First-principles data

At the rev-vdW-DF2 level, the formation of Rh(acac)* and acac* from Rh(acac)2* on Rh(111) (acac: acetylacetonate) (remark: DFT didn't follow the whole path) shows a d_TS(Rh-O), breaking bond of 2.73 angstrom, a magnitude of the imaginary vibrational wavenumber at the saddle point, slab kept rigid of 28 1/cm, a q_Bader(ads) at the TS of -0.65 e and a change in forward activation energy on including zero-point energy of -0.04 eV.